First-principles data

At the r2SCAN on r2SCAN+rVV10 geometries level, a surface Zr atom (bonded to 6 O, and to O of the adsorbate; 1.6 Å below the adsorbate-free surface's top heavy atom; one of 2 alike) beside the adsorbed product of the step O-H* + MoO2Cl2 → O-MoO2Cl* + HCl on OH-terminated m-ZrO2(-111) (4.5 bridging OH nm⁻²) (surface coverage 0.75 nm⁻²) (remark: the product may have lower forms) shows a Bader charge of Zr (ground state) of 2.67 e, a Bader charge of Zr (with the core hole, counting its charge) of 2.72 e and a range of the initial-state Zr 3d5/2 shifts over the like atoms (highest less lowest) of 0.12 eV.